Calculated properties

Task: estimate the r2SCAN+rVV10//rev-vdW-DF2 result for the reaction Ru(cymene)(chd)(g) + 43/2 O2(g) → Ru(s) + 16 CO2(g) + 11 H2O(g) (chd: 1,3-cyclohexadiene, cymene: p-cymene) (remark: this method missed its lab check, putting depositions too far uphill).
Answer: electronic energy change of the reaction, ΔE -87.49 eV, reaction free energy at 200 °C with each gas at 1 bar -89.82 eV, reaction free energy at 300 °C with each gas at 1 bar -90.40 eV and reaction free energy at 400 °C with each gas at 1 bar -91.00 eV

Task: estimate the optB88-vdW//rev-vdW-DF2 result for the reaction Mo(C6H6)2(g) + 6 N2H4(g) → Mo(s) + 12 HCN(g) + 12 H2(g) (remark: this method missed its lab check, putting depositions too far uphill).
Answer: electronic energy change of the reaction, ΔE 11.71 eV, reaction free energy at 200 °C with each gas at 1 bar -3.43 eV, reaction free energy at 300 °C with each gas at 1 bar -5.88 eV and reaction free energy at 400 °C with each gas at 1 bar -8.36 eV